Calculated properties

Calculations on TlCe(CO<sub>3</sub>)<sub>2</sub> (C2/c) with DFT-HSE06 yield a calculated minimum vertical gap between the valence and conduction bands of 4.45 eV.
With DFT-HSE06, we obtain for C<sub>4</sub>H<sub>11</sub>ClSi (Pna2<sub>1</sub>) a calculated minimum vertical gap between the valence and conduction bands of 6.86 eV and a calculated energy gap including spin-orbit interaction of 6.81 eV.
With DFT-HSE06, we obtain for Tl<sub>2</sub>HoInI<sub>6</sub> (R3) (remark: 4f levels left out) a calculated minimum vertical gap between the valence and conduction bands of 3.25 eV, a calculated energy gap including spin-orbit interaction of 3.00 eV and a calculated minimum direct band gap with spin-orbit coupling of 3.06 eV.
With DFT-HSE06, we obtain for ErCmS<sub>3</sub> (Cmcm) (remark: 4f levels left out) a calculated minimum vertical gap between the valence and conduction bands of 2.05 eV and a calculated energy gap including spin-orbit interaction of 1.58 eV.
With DFT-HSE06, we obtain for K<sub>2</sub>MnGeSe<sub>4</sub> (I-42m) a calculated minimum vertical gap between the valence and conduction bands of 2.71 eV.
With DFT-HSE06, we obtain for gallium antimonate (P2<sub>1</sub>/c) a calculated minimum vertical gap between the valence and conduction bands of 3.10 eV, a calculated energy gap including spin-orbit interaction of 3.10 eV and a calculated minimum direct band gap with spin-orbit coupling of 3.10 eV.
With DFT-HSE06, we obtain for CuMnOSe (P4/nmm) a calculated minimum vertical gap between the valence and conduction bands of 1.97 eV.
With GW (G0W0 from r2SCAN), we obtain for KNaTiO<sub>3</sub> (C2/c) a calculated minimum vertical gap between the valence and conduction bands of 6.46 eV, a quasiparticle weight at the valence band maximum of 0.76 and a quasiparticle weight at the conduction band minimum of 0.76.
Calculations on garnet-type Ca<sub>3</sub>In<sub>2</sub>Si<sub>3</sub>O<sub>12</sub> with DFT-HSE06 yield a calculated minimum vertical gap between the valence and conduction bands of 5.66 eV and a calculated energy gap including spin-orbit interaction of 5.65 eV.
Calculations on K3Ca2UTe6 (C2/m) with DFT-HSE06 yield a calculated minimum vertical gap between the valence and conduction bands of 1.62 eV.
Calculations on Tl<sub>3</sub>ErI<sub>6</sub> (C2) with DFT-HSE06 (remark: 4f levels left out) yield a calculated minimum vertical gap between the valence and conduction bands of 3.46 eV.
With DFT-HSE06, we obtain for Mn<sub>3</sub>PaO<sub>6</sub> (P1) a calculated minimum vertical gap between the valence and conduction bands of 2.62 eV and a calculated energy gap including spin-orbit interaction of 2.50 eV.
Calculations on Li<sub>2</sub>LaIO<sub>6</sub> (R-3) with DFT-HSE06 yield a calculated minimum vertical gap between the valence and conduction bands of 5.06 eV, a calculated energy gap including spin-orbit interaction of 4.91 eV and a calculated minimum direct band gap with spin-orbit coupling of 5.07 eV.
Calculations on Fr<sub>2</sub>GeS<sub>4</sub> (C2/m) with r2SCAN+rVV10 yield a calculated minimum vertical gap between the valence and conduction bands of 2.75 eV, a calculated energy gap including spin-orbit interaction of 2.70 eV and a calculated minimum direct band gap with spin-orbit coupling of 2.74 eV.
Calculations on zinc sulfide (P3m1) with DFT-HSE06 yield a calculated minimum vertical gap between the valence and conduction bands of 3.38 eV and a calculated energy gap including spin-orbit interaction of 3.36 eV. Measurements on ZnS (phase not stated) find a band gap of 3.6 eV (bulk). Measurements on ZnS (sphalerite, F-43m) find a band gap of 3.67 eV.
With DFT-HSE06, we obtain for CuScSnTe<sub>3</sub> (P2<sub>1</sub>/m) a calculated minimum vertical gap between the valence and conduction bands of 1.38 eV, a calculated energy gap including spin-orbit interaction of 0.79 eV and a calculated minimum direct band gap with spin-orbit coupling of 1.30 eV.